tetragonal Co2NiCu [I-4m2] was studied in DFT (r2SCAN), where its N(E) within ~0.4 eV of E_F equals 0.830 states/eV per atom, its degree of spin polarisation around E_F equals -68.02 % and its highest spin moment of any atom equals 2.094 μB. Within optB88-vdW, a (110) thin film of Zr3Ag5 (about 7 Å thick, with Zn for the outermost Ag) is found to have a N(E) within ~0.2 eV of E_F of 0.826 states/eV per atom.